BEEF-vdW run on Cu6Hg3Ir2Mg in #160 finished: density of states N(E) averaged over approximately E_F ± 0.4 eV = 0.435 states/eV per atom, formation energy referenced to the R-3m phases of Mg2IrCu3 and Hg2IrCu3 = -16.72 meV/atom
r2SCAN run on ordered Mg0.2Cd0.8Te in #119, -3% equibiaxial strain in (001), other strain components zero finished: lowest zone-centre optic mode frequency (negative when imaginary) = 26.66 cm^-1